With GGA-PBEsol, we obtain for ordered Sn₀.₁₂₅Si₀.₈₇₅ in R3, rhombohedral (at 4.5 GPa) a lowest optical phonon at the zone centre (negative if imaginary) of 52.79 cm⁻¹.

Calculations on Si₆C in R3m, rhombohedral (-1.5% uniaxial strain along [11-20]) with GFN1-xTB (tight binding) yield a density of states within about 0.4 eV of the Fermi level of 0.088 states/eV per atom, an energy relative to the unstrained cell of -0.053 meV/atom and a uniaxial stress, positive in tension of -0.307 GPa.

With SevenNet-0 (machine-learned potential), we obtain for BaTiTe₃ in P6₃/mmc, hexagonal a formation energy of -1.2 eV per atom.

With rev-vdW-DF2, we obtain for ordered W₀.₂₅Mo₀.₇₅Te₂ in Pmm2, orthorhombic (remark: doubtful) a mean electron effective mass of 0.48 electron masses.

With vdW-DF-C09, we obtain for ordered WS₁.₅Se₀.₅ in P3m1, trigonal (remark: doubtful) a density of states within about 0.2 eV of the Fermi level of 0.319 states/eV per atom.

Calculations on Cd₆Se₅Te in R3, rhombohedral (+3% uniaxial strain along [0001], other dimensions held) with GGA-PBEsol yield a mean electron effective mass of 0.05 electron masses.

Calculations on MnCo₂ in P3̄m1, trigonal (at 5 GPa) with GGA-PBEsol yield a density of states within about 0.2 eV of the Fermi level of 1.493 states/eV per atom and a mean Fermi velocity of 2.938 10⁵ m/s.

Calculations on CaTi₂Cr₂O₉ in Pmmn, orthorhombic with r²SCAN yield a net magnetic moment of 0.3 μB per atom.

With PBE+U, we obtain for Mn7CoO12 in R-3 a formation energy of -1.8 eV per atom.

With DFT-LDA, we obtain for ordered Ge₀.₆₂₅Si₀.₃₇₅ in R3m, rhombohedral (+1.5% biaxial strain in the (0001) plane) a volume of 22 Å³ per atom.

With MACE-MPA-0 (machine-learned potential), we obtain for Hf₂Zr₃VN₆ in C2, monoclinic (+1.5% uniaxial strain along [010]) an energy relative to the unstrained cell of 2.383 meV/atom and a uniaxial stress, positive in tension of 4.361 GPa.

Calculations on AlBN₂ in Pm, monoclinic (-1.2% biaxial strain in the (001) plane) with rev-vdW-DF2 yield an energy relative to the unstrained cell of 3.123 meV/atom and a mean in-plane stress, positive in tension of -4.273 GPa.

With GFN1-xTB (tight binding), we obtain for SnSi5 in P3m1 (on the lattice of GeSi5) a bulk modulus of 100 GPa.

With GGA-PBEsol, we obtain for phenacite-type Ge₃N₄ a volume of 12 Å³ per atom.

Calculations on MgCd₂ZnS₄ in P3m1, trigonal (P3m1 order with 30% unlike pairs) with GGA-PBE (remark: doubtful: it includes the strain energy of another functional's geometry) yield a formation energy of -0.8 eV per atom.

Calculations on Pt₂PdNiSi₄ in Pm, monoclinic (-1% biaxial strain in the (010) plane) with DFT-LDA yield a longest distance from Pt to its first shell of neighbours of 2.835 Å and a strain normal to the (010) plane of 1.139 %.